DFT results

## Ba4SbI5 (space group C2/m)
DFT-r2SCAN results
CBM effective mass: 0.49 m0

## ZrW2S5Se (space group Cm), +2.25% biaxial strain in the (001) plane
DFT-HSE06 results
theoretical energy band gap: 0.00 eV

## Ga2Se2S (space group Cm)
DFT (LDA) results
enthalpy of formation: -0.62 eV per atom

## ordered Na0.5K0.5TlBr2 (space group Cmmm)
DFT-r2SCAN results
mean high-frequency relative permittivity: 3.690
long-wavelength refractive index n∞ averaged over polarisation directions: 1.921

## platinum nickel germanide (PtNiGe2) (space group Pmc2_1)
DFT-PBEsol results
enthalpy of formation: -0.44 eV per atom

## GeTiO4 (space group Cmmm)
DFT-r2SCAN results
ρ: 5.143 g/cm3
average nearest-neighbor distance: 1.909 Å
a-axis length: 6.389 Å
lattice parameter b: 6.425 Å
unit-cell edge length c: 2.902 Å
Ti-site bond length averaged over the 6 nearest neighbours: 1.953 Å

## Ta3Sn (space group Pm-3n), -1% uniaxial strain along [111]
r2SCAN-L results
N(E) within ~0.2 eV of EF: 1.150 states/eV per atom

## BaYSe2F (space group P4/mmm), -2% biaxial strain in the (001) plane
HISS results
theoretical smallest direct gap: 3.134 eV

## intermetallic VW (space group Pm-3m)
SCAN results
cell volume per atom: 14.2 Å³/atom

## intermetallic Cu8Ga (space group I4/mmm)
PET-OMat-S (machine-learned potential) results
stiffness matrix element C44: 68.49 GPa
Hill-averaged Poisson ratio: 0.348
polycrystalline P-wave velocity: 4.707 km/s
vt (polycrystal): 2.270 km/s
Debye temperature from elastic constants: 330.5 K

## NaRhTe2 (space group R-3m)
DFT-r2SCAN results
enthalpy of formation: -0.67 eV per atom

## Co2NiSi3P6 (space group C2), -1.2% biaxial strain in the (010) plane
SevenNet-0 (machine-learned potential) results
remark: doubtful: it relaxed to a cell whose proportions differ from the given one's by over 8%
cell volume per atom: 16.2 Å³/atom